Crystal; Symmetry; System; Method; Result
CaAg₅In; Pnma, #62; (210) slab; r2SCAN meta-GGA; surface formation energy 0.90 J/m2
Cd3BeS4; P-43m; (110) surface; r²SCAN+rVV10; "ionization energy (IE) calculated with a semilocal XC functional 6.40 eV; electron affinity E_ea calculated with a semilocal XC functional 4.24 eV"
MoAs₂; C2/m, #12; -; r2SCAN meta-GGA; net magnetization 0.00 μB/atom
CdInPS; R3m, #160; -; r2SCAN meta-GGA; calculated band-gap energy 1.14 eV
GdSn₂; Cmcm, #63; -; r2SCAN meta-GGA; average volume per atom 26.8 Å^3/atom
Sn₈Ge₇MoF₄₈; Fmmm, #69; -; r²SCAN0; calculated band-gap energy 3.77 eV
BiMgO₃; R3, #146; -; HSE06 with spin-orbit coupling where it matters, over all directions; electron effective mass m* 1.09 m_e
In₇IrSe₂₀; P1, #1; -; r²SCAN+rVV10; calculated band-gap energy 1.11 eV
HoFe₄Al₈; I4/mmm, #139; -; r2SCAN meta-GGA; mean energy for a set of vacant lattice sites 1.91 eV
BaAlO(BO3); P21/c; -; r2SCAN meta-GGA; "theoretical density 4.39 g/cm^3; energy above the convex hull of competing phases 54 meV/atom; E_coh per atom 6.35 eV/atom"
K₃In₂Te₄; Pnnm, #58; (031) slab; r2SCAN meta-GGA; surface formation energy 0.17 J/m2
Zr₅S₂; C2/c, #15; (111̄) slab; r²SCAN+rVV10; surface formation energy 1.72 J/m2